{"compound": "HfO2 (polar orthorhombic Pca2₁) doped with Al on 6.25% of the cation sublattice and charge-balanced by vacancies on 1.56% of O sites", "system": "(001) film, 0% biaxial strain, Hf30Al2O63 SQS cell, single domain, axis 1 = long axis, axis 3 ∥ P (fluorite reference)", "method": "r²SCAN+rVV10", "remark": "not checked against measurements", "d33,eff of a clamped film along the film normal [pm/V]": -3.88}
{"compound": "layered hexagonal (held flat) Al0.75Sc0.25N with In on 16.7% of the cation sites", "system": "stress-free, one quasi-random Al28Sc12In8N48 cell", "method": "LDA", "remark": "not checked against measurements", "unit-cell dimension a [Å]": 3.443, "c lattice parameter [Å]": 4.349}